Simulation summary

According to HSE06 hybrid DFT, rhombohedral CuFeO₂ has a formation enthalpy of -1.28 eV atom⁻¹. When CuFeO2 (R-3m) is measured, the formation enthalpy is -127.3 kcal/mol (single crystal, 298 K). At the r2SCAN+rVV10 level, monoclinic barium bismuth arsenide BaBiAs (P2₁/m) shows a visible light transmittance of a 10 nm film of 45 %. At the r2SCAN meta-GGA level, CrIrAl5 (P4/mmm) shows a principal component of the electric field gradient at the iridium site of 13.8 ×10²¹ V/m² and a ηQ(Ir) of 0.00. At the r2SCAN meta-GGA level, cubic zirconium osmium carbide Zr₄Os₂C (Fd3̄m) shows a principal component of the electric field gradient at the osmium site of -6.93 ×10²¹ V/m², a ηQ(Os) of 0.00, an absolute value of eQV_zz/h at the osmium nucleus of 144 MHz and a highest pure quadrupole resonance frequency of osmium of 72.0 MHz. At the r2SCAN with spin–orbit coupling level, tetragonal intermetallic MgFeGa (P4/nmm) shows an orbital moment of Fe for c-axis magnetisation of 0.056 μB, an orbital moment of Ga for c-axis magnetisation of 0.000 μB, a Fe orbital magnetic moment (spin quantization axis along a) of 0.070 μB and a Ga orbital magnetic moment (spin quantization axis along a) of -0.003 μB. At the r2SCAN meta-GGA level, CuRhF6 (R-3) (at 300 K) shows a lattice thermal conductivity κL in the a direction of 9.2 W/(m·K), a κL along b of 9.2 W/(m·K) and a κ_lat (c axis) of 14 W/(m·K). At the r2SCAN meta-GGA level, recoil-free γ-ray resonance absorption by osmium-189 in tetragonal intermetallic Sc₄OsHg₃ (P4/mmm) shows a quadrupole coupling eQV_zz at the Os site of 11.63 mm/s, a principal component of the electric field gradient at the osmium site of 16.3 ×10²¹ V/m² and a ηQ(Os) of 0.00. At the r2SCAN meta-GGA level, orthorhombic intermetallic In₄SnBi (Pmma) shows an E_hull of 53 meV per atom. At the r2SCAN meta-GGA level, tetragonal intermetallic PtAu₃ (I4/mmm) shows a principal component of the electric field gradient at the platinum site of -0.67 ×10²¹ V/m² and a ηQ(Pt) of 0.00. According to r2SCAN with spin–orbit coupling, electrons in Rh2Se3 (Pbcn) (remark: The undoped crystal's own electrons and holes change the coefficient by 10 μV/K or more up to 10²⁰ per cm³ at 300 K, up to 10²¹ at 600 K and up to 10²¹ at 900 K, and the second set's often at heavier doping and lower temperature too. Those values hang on the overlap, and on giving electrons and holes the same relaxation time. r2SCAN can close a real gap) has a thermopower at 600 K for a doping level of 1e+18 cm⁻³ of -9 uV/K. At the r2SCAN meta-GGA level, LaMgIr (Pnma) shows a principal component of the electric field gradient at the iridium site of -22.0 ×10²¹ V/m², a ηQ(Ir) of 0.28, an absolute value of eQV_zz/h at the iridium nucleus of 434 MHz and a highest pure quadrupole resonance frequency of iridium of 220 MHz. At the r2SCAN meta-GGA level, tetragonal calcium iridium zinc nitride Ca₂IrZnN (P4/mmm) shows a principal component of the electric field gradient at the iridium site of -44.5 ×10²¹ V/m² and a ηQ(Ir) of 0.00.